{"formula": "rutile titanium(IV) oxide", "case": "interstitial H atom next to an interstitial H atom, charge +2, atom: O with 1 H at 0.98 Å and 3 Ti at 2.09 to 2.18 Å, 1.0 Å from the defect", "xc": "HSE06 ΔSCF on r²SCAN geometries", "remark": "such values missed their lab check", "core-level O 1s binding-energy shift (relative to the perfect crystal) [eV]": 1.80}
{"formula": "gaseous S(OMe)2⁻", "case": "doublet, anion of: dimethoxosulfur", "xc": "ωB97X-D3(BJ)", "Hirshfeld charge on the S atom [e]": -0.17, "Hirshfeld charge on each methoxo ligand [e]": -0.42, "Hirshfeld spin population on the S atom": 0.64, "Hirshfeld spin population on each methoxo ligand": 0.18}
{"formula": "N(CH₃)₂/t-MoSi₂(112), Si-terminated surface", "case": "A = 1.24 nm²", "xc": "RPBE//rev-vdW-DF2", "remark": "not checked against measurements; the surface itself rearranges", "mean formation energy per adsorbate (5.6 per nm², against CH4(g), NH3(g) and H2(g)) [eV]": 2.49, "mean formation energy per adsorbate (6.5 per nm², against CH4(g), NH3(g) and H2(g)) [eV]": 2.89}
{"formula": "gas-phase ion-pair formation e⁻ + SnMe(SiH3) → SnMe⁺ + SiH3⁻ + e⁻", "xc": "ωB97M-V//ωB97X-D3(BJ)", "remark": "not checked against measurements", "thermochemical threshold energy at 0 K [eV]": 7.48}
{"formula": "bare β-Si3N4(0001)", "case": "reaction ZnEt2 → ZnEt* + Et* (dissociative adsorption), 1.50 nm² cell", "xc": "r²SCAN+rVV10", "remark": "this method missed its lab check on barriers; no saddle was found", "activation barrier (from the start of the path) [eV]": 0.00}
{"formula": "multilayer WS₂ (N = 4) in the AbA–CaC–AbA–BaB stacking arrangement", "case": "anion positions in capital letters, lowest atomic plane first", "xc": "optB86b-vdW", "remark": "not checked against measurements", "valence band maximum relative to the vacuum above [eV]": -5.374, "conduction band minimum relative to the vacuum above [eV]": -4.222}
{"formula": "clean (110) surface of tungsten", "case": "reaction Hf(MeCp)2Me(OMe) → C14H19HfO* + H* (by C-H scission; Hf(MeCp)2Me(OMe) = methoxo(methyl)bis(methylcyclopentadienyl)hafnium) at a full inhibitor layer of ethanol (bound by EtOH → C2H5O* + ½ H2; 6.7 per nm²), 10 Pa gas pressure, 1.48 nm² cell", "xc": "transition-state theory on rev-vdW-DF2//r²SCAN+rVV10", "remark": "not checked against measurements; an unconfirmed saddle; its electronic state is in doubt; the inhibitors move aside, over an unknown barrier; with estimated vibrations", "Arrhenius activation energy of the reaction from the adsorbed state (250 °C) [eV]": 2.73, "log10 of the rate constant of the reaction from the adsorbed state in s⁻¹ (250 °C)": -15.6, "log10 of the reaction probability per collision (250 °C)": -29.3}
{"formula": "gaseous Rh(CNMe)", "case": "name: (methyl isocyanide)rhodium", "xc": "CCSD(T)//ωB97X-D3(BJ)", "remark": "not checked against measurements; spin-contaminated", "vertical electron affinity [eV]": 0.31}
{"formula": "indium gallium zinc oxide", "sg": "P2/m, no. 10", "case": "N at the O position next to a missing O atom, Ga and Zn ordered in rows, charge +1, on the O site with 2 Ga at 1.88 to 2.15 Å and 2 Zn at 1.97 Å, atom: Ga with 3 O at 1.89 Å and 1 N at 1.90 Å, 1.9 Å from the defect", "xc": "r²SCAN ΔSCF", "remark": "such values missed their lab check, which had only other elements", "core-level Ga 2p binding-energy shift (relative to the perfect crystal) [eV]": 0.38, "initial-state part of the Ga 2p shift (relative to the perfect crystal) [eV]": 0.61, "final-state (screening) part of the Ga 2p shift (relative to the perfect crystal) [eV]": -0.23}
{"formula": "amorphous MoO3 with 4.1 OH per nm² (a model of molybdenum's native oxide)", "case": "reaction O-H* + MoCl5 → O-MoCl4* + HCl at a full inhibitor layer of butanethiol (bound by BuSH + OH* → C4H9S* + H2O; 4.1 per nm²), less one molecule per cell,, 1.46 nm² cell, gas at 10 Pa", "xc": "transition-state theory on optB88-vdW//r²SCAN+rVV10", "remark": "not checked against measurements; from a constrained structure, not a true saddle; one patch of a glass that a learned potential made; the products lie above the transition state; with estimated vibrations", "Arrhenius activation energy of the reaction from the adsorbed state (400 °C) [eV]": 0.47, "log10 of the rate constant of the reaction from the adsorbed state in s⁻¹ (400 °C)": 10.1, "log10 of the reaction probability per collision (400 °C)": -0.3}
{"formula": "non-crystalline Ga-Zn oxide of metal composition Ga:Zn = 2:1", "case": "Ga atom (neighbours O at 1.85, 1.85, 1.86 and 1.87 Å; nearest metal Zn at 2.82 Å; 7.81 Å from the defect) at an O vacancy holding one H (charge 0; as H on metal; the missing O was bonded to 2 Ga and 1 Zn; nearest metals Ga at 1.9 Å, Ga at 2.0 Å, Zn at 2.1 Å, Ga at 2.6 Å and Zn at 3.1 Å)", "xc": "HSE06 on r²SCAN geometries", "remark": "not checked against measurements; a learned potential made the glass; this method's Ga and In couplings were 30 to 70% too small in two measured radicals; the isotropic part lacks core polarization; this form is never the stable one in HSE06", "isotropic ⁶⁹Ga hyperfine coupling [MHz]": 79.3, "principal ⁶⁹Ga hyperfine value (smallest in size) [MHz]": 75.9, "principal ⁶⁹Ga hyperfine value (middle in size) [MHz]": 76.2, "principal ⁶⁹Ga hyperfine value (largest in size) [MHz]": 85.6}
{"formula": "the reaction CH2CH* → CH2C* + H* on Ru(10-11)", "xc": "rev-vdW-DF2", "C-H distance in the transition state (breaking bond) [Å]": 1.56, "magnitude of the transition state's imaginary frequency (rigid slab) [cm-1]": 765, "net Bader charge on the adsorbate in the transition state [e]": -0.48, "zero-point correction to the forward barrier [eV]": -0.10}